| Crystal | Symmetry | Functional | Average volume per atom [A^3/atom] |
|---|---|---|---|
| Zn3Al | Pm-3m, #221 | DFT (r2SCAN) | 14.9 |
| BaAlSi | P-6m2, #187 | r2SCAN+rVV10 | 27.6 |